With GGA-PBEsol, we obtain for TiW2TaC4 in C2/m a density of states within about 0.2 eV of the Fermi energy of 0.272 states/eV per atom.
With GGA-PBEsol, we obtain for NiAgCu6 in P2/m a density of states within about 0.2 eV of the Fermi energy of 0.370 states/eV per atom.
With HSE, we obtain for Y2HfIr3 in P4/mmm a density of states within about 0.2 eV of the Fermi energy of 0.276 states/eV per atom.
With HSE, we obtain for Cd4Zn2S3Te3 in P3m1 an E_form of -0.7 eV per atom.
With mBEEF, we obtain for Ba2PtNiO6 in Fm-3m a density of states within about 0.2 eV of the Fermi energy of 0.435 states/eV per atom, a spin polarization around the Fermi energy of -96.94 % and a maximum spin magnetic moment on a single atom of 1.718 Bohr magnetons.
With r²SCAN, we obtain for LaPd2GeSb in P4/nmm an average volume per atom of 21 A^3/atom.
With r²SCANh, we obtain for MgCrF5 in C2/c (spins parallel) a theoretical E_gap of 4.0 eV.
With SCAN, we obtain for Ti3TaTl2C2 in P3m1 (remark: doubtful: it includes the strain energy of another functional's geometry) an E_form of -0.6 eV per atom.
Calculations on C6H7FO3 in P1 with r²SCAN+D3(BJ) yield an E_form of -0.4 eV per atom.
With r²SCAN, we obtain for S in P3_221 (+4.5% biaxial strain in the (11-20) plane) a hole eff. mass (directional harmonic avg.) of 1.468 m_0.
Calculations on La6CoSn2 in P-62m with AM05 yield a density of states within about 0.2 eV of the Fermi energy of 1.384 states/eV per atom.
With optPBE-vdW, we obtain for chalcopyrite CdSnAs2 in I-42d an average volume per atom of 30 A^3/atom.
With HSE, we obtain for PtSeO4 in Cmcm an E_form of -0.5 eV per atom.
Calculations on Hf4Co2Cu in R-3m (+1.2% uniaxial strain along [0001]) with r²SCAN yield an average Poisson strain of -0.420 %.
With PET-OMAD-S (machine-learned potential), we obtain for Ta2Se3 in P2_1/m (+0.75% biaxial strain in the (100) plane) a strain energy Es of 1.109 meV/atom and an average in-plane stress (tensile positive) of 1.193 GPa.
Calculations on CaPdNiGa2 in I-4m2 (at 2.5 GPa) with GGA-PBEsol yield an average volume per atom of 17 A^3/atom.
With LDA, we obtain for Nb5MoCo4 in P4/mmm a density of states within about 0.2 eV of the Fermi energy of 1.126 states/eV per atom.
With rVV10, we obtain for ZrSnPtSe3Te3 in Cm (+2.4% biaxial strain in the (100) plane, other dimensions held) a density of states within about 0.4 eV of the Fermi energy of 0.325 states/eV per atom, a strain energy Es of 11.31 meV/atom and an average in-plane stress (tensile positive) of 2.621 GPa.
With r²SCAN, we obtain for InGa2 in I4/mmm (+1% biaxial strain in the (001) plane) (remark: doubtful: the k-mesh, or the interpolation on it, may be too coarse) a cell parameter along the c axis of 10.91 Å, a ρ_calc of 6.632 g/cm^3, an average nearest-neighbor distance of 2.930 Å, a shortest Ga nearest-neighbour distance of 2.829 Å, a longest Ga–neighbour distance in the first coordination sphere of 3.465 Å and a strain component in the direction normal to (001) of -0.555 %.
With HISS, we obtain for TiMo5 in Cmmm a theoretical E_gap of 0.0 eV.
Calculations on C8H18As2O4 in C2/m (at 1 GPa) with DD-RSH-CAM yield a theoretical E_gap of 7.6 eV.
With MACE-MPA-0 (machine-learned potential), we obtain for In12C2P3N in P1 (+2.4% biaxial strain in the (001) plane) a strain energy Es of 3.835 meV/atom and an average in-plane stress (tensile positive) of 1.149 GPa.
With r²SCAN, we obtain for BaCaMo2O8 in I-4 a median optical transition energy E_med of 8.127 eV.
With HSE, we obtain for In3Ga4AlSb8 in Pm a theoretical minimum vertical band gap of 0.182 eV.